DFT results

compound & symmetry & system & method & remark & result & experimental value \\
\hline
scandium dihydride & Fm3̄m & lattice parameters set to LuH₂ values & DFT (PBEsol) & - & lowest optical phonon at the zone centre (negative if imaginary) 828.6 cm⁻¹ & - \\
LaLuO₆Ti₂ & I4̄2m & - & SevenNet-l3i5 (machine-learned potential) & - & volume 11.9 Å³/atom & - \\
Cr₄I₄OS₃ & Pmm2 & - & rev-vdW-DF2 & - & net moment 1.00 μB/atom & - \\
GeRuSe₄ & Cmmm & at 2 GPa & PBEsol+SOC & - & density of states within about 0.2 eV of the Fermi level 0.789 states/eV per atom & - \\
C₂MoSi & P3m1 & - & PET-MAD-S 1.6 (machine-learned potential) & - & energy of formation 0.24 eV/atom & - \\
HgMgS₃Zn & P3m1 & ε_biax = -0.8% in the (0001) plane & DFT (PBEsol) & - & volume 22.1 Å³/atom & - \\
CoFeMnPd & P4mm & - & vdW-DF-C09 & - & density of states within about 0.2 eV of the Fermi level 1.161 states/eV per atom; mean Fermi velocity 2.109 10⁵ m/s; spin polarisation near the Fermi level 39.02 %; largest spin moment on one atom 2.736 μB & - \\
B2 cobalt aluminide & - & - & rev-vdW-DF2 & - & density of states within about 0.2 eV of the Fermi level 0.436 states/eV per atom; mean Fermi velocity 3.148 10⁵ m/s; shear modulus (Hill average) 112.7 GPa; Young's modulus (Hill average) 281.3 GPa; elastic constant C11 290.2 GPa; elastic constant C12 133.9 GPa & Young's modulus = 294 GPa (B2) \\
AlAsInN & Pmm2 & ε_biax = -1.5% in the (001) plane & DFT (PBE) & - & volume 18.5 Å³/atom & - \\
CdSb₂Sn & P3m1 & uniaxial strain ∥ [0001]: +1% & DFT (PBEsol) & - & mean transverse strain -0.262 % & - \\
dyscrasite (Ag₃Sb) & Pmm2 & uniaxial strain ∥ [001]: +2% & r2SCAN+rVV10 & doubtful & energy relative to the unstrained cell 0.965 meV/atom & - \\
Mn₄SeTe₃ & R3̄m & uniaxially strained by +1.5% along [0001], zero transverse strain & DFT (PBEsol) & - & largest spin moment on one atom 3.958 μB; energy relative to the unstrained cell 0.993 meV/atom; uniaxial stress, positive in tension 1.387 GPa & - \\